Simulation summary

| formula | symmetry | system | method | remark | result |
|---|---|---|---|---|---|
| Si | Fd$\bar{3}$m | K_i at the 90° Shockley partial, Burgers vector 1/6⟨112⟩, line along ⟨110⟩, glide plane (111), core structure: glide set, with the double-period reconstruction, one defect per 15.4 Å of line | r2SCAN | this method missed its lab check | defect–dislocation binding energy for q = +1, positive for attraction 2.87 eV |
| Mo | Im$\bar{3}$m | substitutional Os on the Mo site at the 1/2⟨111⟩ screw dislocation, Burgers vector 1/2⟨111⟩, line along ⟨111⟩, one defect per 8.1 Å of line | PBEsol | the same calculation in r2SCAN missed its lab check in other metals | binding energy to the dislocation (positive = attractive) 0.47 eV |
| SiC | P6$_3$mc | substitutional P on the Si site at the C core of the basal 30° Shockley partial dislocation, 4H polytype, Burgers vector 1/3⟨1-100⟩, line along ⟨11-20⟩, glide plane (0001), core structure: glide set, with its core atoms paired along the line, one defect per 12.3 Å of line | dielectric-dependent r2SCAN hybrid on r2SCAN geometries | the same calculation in r2SCAN missed its lab check in Si | defect–dislocation binding energy for q = +1, positive for attraction 0.31 eV |
| GaAs | F-43m | Fe on Ga's site at the Ga core of the 90° Shockley partial, Burgers vector 1/6⟨112⟩, line along ⟨110⟩, glide plane (111), core structure: glide set, with the double-period reconstruction, one defect per 16.0 Å of line | r2SCAN | this method missed its lab check in Si | defect–dislocation binding energy for q = 0, positive for attraction 0.17 eV |